Calculated properties

isolated Sc⁰–Re⁰ atom pair, lowest electronic state found, relative to the separated-atom limit
functional: scalar-relativistic r2SCAN
remark: not checked against measurements
interatomic potential at 0.3 Å: 8893.4 eV
interatomic potential at 0.35 Å: 5941.5 eV
interatomic potential at 0.4 Å: 4070.2 eV
interatomic potential at 0.45 Å: 2846.7 eV
interatomic potential at 0.5 Å: 2041.5 eV
interatomic potential at 0.6 Å: 1120.4 eV

isolated B⁰–Sr⁰ atom pair, lowest electronic state found, relative to the separated-atom limit
functional: scalar-relativistic r2SCAN
remark: not checked against measurements
interatomic potential at 0.9 Å: 68.03 eV
interatomic potential at 1 Å: 43.25 eV
interatomic potential at 1.1 Å: 27.69 eV
interatomic potential at 1.2 Å: 18.02 eV
interatomic potential at 1.3 Å: 11.98 eV
interatomic potential at 1.4 Å: 8.092 eV

isolated V⁰–Sr⁰ atom pair, lowest electronic state found, relative to the separated-atom limit
functional: scalar-relativistic Hartree-Fock
remark: not checked against measurements
interatomic potential at 2 Å: 4.840 eV
interatomic potential at 2.2 Å: 3.214 eV
interatomic potential at 2.4 Å: 2.120 eV
interatomic potential at 2.6 Å: 1.416 eV

isolated Be⁰–Y⁰ atom pair, lowest electronic state found, relative to the separated-atom limit
functional: scalar-relativistic Hartree-Fock
remark: not checked against measurements
interatomic potential at 0.8 Å: 94.69 eV
interatomic potential at 0.9 Å: 62.37 eV
interatomic potential at 1 Å: 41.17 eV
interatomic potential at 1.1 Å: 27.47 eV
interatomic potential at 1.2 Å: 18.72 eV
interatomic potential at 1.3 Å: 13.14 eV

isolated Ar⁰–Ba⁰ atom pair, lowest electronic state found, relative to the separated-atom limit
functional: scalar-relativistic CCSD(T)
remark: not checked against measurements
interatomic potential at 1.5 Å: 35.19 eV
interatomic potential at 1.6 Å: 25.47 eV
interatomic potential at 1.8 Å: 13.48 eV
interatomic potential at 2 Å: 7.071 eV
interatomic potential at 2.2 Å: 3.652 eV
interatomic potential at 2.4 Å: 1.874 eV

isolated Br⁰–Mo⁰ atom pair, lowest electronic state found, relative to the separated-atom limit
functional: scalar-relativistic ωB97M-V
remark: not checked against measurements
interatomic potential at 0.3 Å: 9214.8 eV
interatomic potential at 0.35 Å: 6142.9 eV
interatomic potential at 0.4 Å: 4288.5 eV
interatomic potential at 0.45 Å: 3123.8 eV
interatomic potential at 0.5 Å: 2245.9 eV
interatomic potential at 0.6 Å: 1201.9 eV

isolated Ru⁰–In⁰ atom pair, lowest electronic state found, relative to the separated-atom limit
functional: scalar-relativistic ωB97M-V
remark: not checked against measurements
interatomic potential at 0.35 Å: 8462.8 eV
interatomic potential at 0.4 Å: 5806.9 eV
interatomic potential at 0.45 Å: 4164.0 eV
interatomic potential at 0.5 Å: 3087.6 eV
interatomic potential at 0.6 Å: 1766.2 eV
interatomic potential at 0.7 Å: 1014.3 eV

isolated Y⁰–Cd⁰ atom pair, lowest electronic state found, relative to the separated-atom limit
functional: scalar-relativistic CCSD(T)
remark: not checked against measurements
interatomic potential at 1 Å: 215.2 eV
interatomic potential at 1.1 Å: 139.8 eV
interatomic potential at 1.2 Å: 93.15 eV
interatomic potential at 1.3 Å: 63.29 eV
interatomic potential at 1.4 Å: 43.55 eV
interatomic potential at 1.5 Å: 30.31 eV

isolated V⁰–Rh⁰ atom pair, lowest electronic state found, relative to the separated-atom limit
functional: scalar-relativistic Hartree-Fock
remark: not checked against measurements
interatomic potential at 1.2 Å: 41.00 eV
interatomic potential at 1.3 Å: 25.24 eV
interatomic potential at 1.4 Å: 15.47 eV
interatomic potential at 1.5 Å: 9.796 eV
interatomic potential at 1.6 Å: 6.582 eV
interatomic potential at 1.8 Å: 3.469 eV

isolated Kr⁰–Sr⁰ atom pair, lowest electronic state found, relative to the separated-atom limit
functional: scalar-relativistic CCSD(T)
remark: not checked against measurements
interatomic potential at 4 Å: 0.053 eV

isolated Li⁰–Ta⁰ atom pair, lowest electronic state found, relative to the separated-atom limit
functional: scalar-relativistic LDA
remark: not checked against measurements; lacks spin-orbit coupling, which matters here
interatomic potential at 1.3 Å: 6.591 eV
interatomic potential at 1.4 Å: 4.174 eV
interatomic potential at 1.5 Å: 2.699 eV
interatomic potential at 1.6 Å: 1.774 eV
interatomic potential at 1.8 Å: 0.378 eV
interatomic potential at 2 Å: -0.733 eV

isolated Ar⁰–Fe⁰ atom pair, lowest electronic state found, relative to the separated-atom limit
functional: scalar-relativistic PBE0
remark: not checked against measurements
interatomic potential at 1.1 Å: 45.55 eV
interatomic potential at 1.2 Å: 30.56 eV
interatomic potential at 1.3 Å: 20.53 eV
interatomic potential at 1.4 Å: 13.85 eV
interatomic potential at 1.5 Å: 9.447 eV
interatomic potential at 1.6 Å: 6.549 eV

an isolated pair of neutral Cu and Ta atoms, lowest electronic state found, relative to the separate atoms
functional: scalar-relativistic Hartree-Fock
remark: not checked against measurements; lacks spin-orbit coupling, which matters here
interatomic potential at 1.6 Å: 10.84 eV
interatomic potential at 1.8 Å: 5.160 eV
interatomic potential at 2 Å: 2.341 eV
interatomic potential at 2.2 Å: 0.869 eV

isolated Nb⁰–Lu⁰ atom pair, lowest electronic state found, relative to the separated-atom limit
functional: scalar-relativistic LDA
remark: not checked against measurements
interatomic potential at 1.4 Å: 28.36 eV
interatomic potential at 1.5 Å: 15.98 eV
interatomic potential at 1.6 Å: 8.208 eV
interatomic potential at 1.8 Å: 0.667 eV
interatomic potential at 2 Å: -2.002 eV
interatomic potential at 2.2 Å: -2.852 eV

isolated Al⁰–Bi⁰ atom pair, lowest electronic state found, relative to the separated-atom limit
functional: scalar-relativistic LDA
remark: not checked against measurements
interatomic potential at 0.6 Å: 909.4 eV
interatomic potential at 0.7 Å: 550.5 eV
interatomic potential at 0.8 Å: 340.6 eV
interatomic potential at 0.9 Å: 211.7 eV

isolated Cu⁰–I⁰ atom pair, lowest electronic state found, relative to the separated-atom limit
functional: scalar-relativistic LDA
remark: not checked against measurements
interatomic potential at 0.3 Å: 9332.3 eV
interatomic potential at 0.35 Å: 6266.1 eV
interatomic potential at 0.4 Å: 4403.7 eV
interatomic potential at 0.45 Å: 3126.1 eV
interatomic potential at 0.5 Å: 2225.6 eV
interatomic potential at 0.6 Å: 1210.0 eV

an isolated pair of neutral Sc and Sb atoms, lowest electronic state found, relative to the separate atoms
functional: scalar-relativistic PBE0
remark: not checked against measurements
interatomic potential at 0.25 Å: 10951.9 eV
interatomic potential at 0.3 Å: 7124.2 eV
interatomic potential at 0.35 Å: 4802.9 eV
interatomic potential at 0.4 Å: 3370.6 eV
interatomic potential at 0.45 Å: 2447.1 eV
interatomic potential at 0.5 Å: 1829.3 eV

an isolated pair of neutral Rb and Hf atoms, lowest electronic state found, relative to the separate atoms
functional: scalar-relativistic ωB97M-V
remark: not checked against measurements
interatomic potential at 0.8 Å: 555.2 eV
interatomic potential at 0.9 Å: 347.1 eV
interatomic potential at 1 Å: 223.0 eV

an isolated pair of neutral K and Fe atoms, lowest electronic state found, relative to the separate atoms
functional: scalar-relativistic r2SCAN
remark: not checked against measurements
interatomic potential at 0.2 Å: 9368.4 eV
interatomic potential at 0.25 Å: 5847.4 eV
interatomic potential at 0.3 Å: 3796.3 eV
interatomic potential at 0.35 Å: 2542.4 eV
interatomic potential at 0.4 Å: 1767.3 eV
interatomic potential at 0.45 Å: 1275.8 eV

isolated Sn⁰–Ta⁰ atom pair, lowest electronic state found, relative to the separated-atom limit
functional: scalar-relativistic r2SCAN
remark: not checked against measurements
interatomic potential at 0.9 Å: 437.7 eV
interatomic potential at 1 Å: 276.9 eV

isolated C⁰–P⁰ atom pair, lowest electronic state found, relative to the separated-atom limit
functional: scalar-relativistic CCSD(T)
remark: not checked against measurements
interatomic potential at 0.3 Å: 972.0 eV
interatomic potential at 0.35 Å: 674.1 eV
interatomic potential at 0.4 Å: 478.1 eV
interatomic potential at 0.45 Å: 347.1 eV
interatomic potential at 0.5 Å: 258.0 eV
interatomic potential at 0.6 Å: 152.5 eV

isolated Ag⁰–Cs⁰ atom pair, lowest electronic state found, relative to the separated-atom limit
functional: scalar-relativistic Hartree-Fock
remark: not checked against measurements
interatomic potential at 1.4 Å: 53.90 eV
interatomic potential at 1.5 Å: 36.66 eV
interatomic potential at 1.6 Å: 25.24 eV
interatomic potential at 1.8 Å: 12.38 eV
interatomic potential at 2 Å: 6.357 eV
interatomic potential at 2.2 Å: 3.382 eV

isolated Be⁰–Mo⁰ atom pair, lowest electronic state found, relative to the separated-atom limit
functional: scalar-relativistic r2SCAN
remark: not checked against measurements
interatomic potential at 0.35 Å: 1020.5 eV
interatomic potential at 0.4 Å: 720.8 eV
interatomic potential at 0.45 Å: 520.7 eV
interatomic potential at 0.5 Å: 384.8 eV
interatomic potential at 0.6 Å: 223.1 eV
interatomic potential at 0.7 Å: 135.9 eV

an isolated pair of neutral Sr and Pd atoms, lowest electronic state found, relative to the separate atoms
functional: scalar-relativistic r2SCAN
remark: not checked against measurements
interatomic potential at 0.3 Å: 10450.7 eV
interatomic potential at 0.35 Å: 7100.5 eV
interatomic potential at 0.4 Å: 5038.2 eV
interatomic potential at 0.45 Å: 3539.3 eV
interatomic potential at 0.5 Å: 2551.2 eV
interatomic potential at 0.6 Å: 1438.9 eV